Calculated properties

| Formula | Space group | Case | Method | Result |
|---|---|---|---|---|
| KHC2O4(11-2) slab | P2_1/c | O-terminated, with K beneath | r2SCAN+rVV10 | surface energy 0.21 J/m2 |
| Bi4GeS7(0001) slab | P-3m1 | S-terminated, with Bi, S and Bi beneath, from the bulk band edges | hybrid DFT (HSE06) | ionization energy 6.40 eV |
| HfBaTe3(101) slab | Pnma | terminated by a half-occupied layer of Te, with Ba beneath, from the bulk band edges | hybrid DFT (HSE06) | electron affinity 4.31 eV |
| BeCu2SiTe4(101) slab | I-42m | terminated by a half-occupied layer of Be, with Te beneath, from the bulk band edges | hybrid DFT (HSE06) | electron affinity 4.37 eV |